TiCo2Pt [P4/mmm] was studied in MACE-MPA-0 (machine-learned potential), where its bulk elastic modulus equals 222 GPa. Within PET-OMat-S (machine-learned potential), CoPd<sub>2</sub>Al<sub>3</sub> [P4/mmm, #123] is found to have a bulk elastic modulus of 153 GPa.